Computed values

monoclinic HfO2 (space group P21/c), C on O's site next to W on Hf's site, charge -1, spin 1/2, on the O site with 4 Hf at a mean 2.20 Å, about C1 symmetry, nucleus: O with 3 Hf at 2.06 to 2.10 Å and 1 W at 2.71 Å, 2.71 Å from the atom with the most spin by HSE06 => smallest-magnitude principal value of the ¹⁷O hyperfine tensor -15.8 MHz, ¹⁷O A-tensor eigenvalue of intermediate magnitude -15.9 MHz, ¹⁷O A-tensor eigenvalue of largest magnitude -27.2 MHz, core-polarisation term of the isotropic ¹⁷O HFCC 2.67 MHz
corundum (Al2O3), C–Zr defect pair (C(O)–Zr(Al)), charge 0, spin 1/2, about C1 symmetry, nucleus: O with 4 Al at 1.85 to 2.01 Å, 2.66 Å from the atom with the most spin by HSE06 => smallest-magnitude principal value of the ¹⁷O hyperfine tensor -9.18 MHz, ¹⁷O A-tensor eigenvalue of intermediate magnitude -9.19 MHz, ¹⁷O A-tensor eigenvalue of largest magnitude -25.9 MHz, core-polarisation term of the isotropic ¹⁷O HFCC 4.23 MHz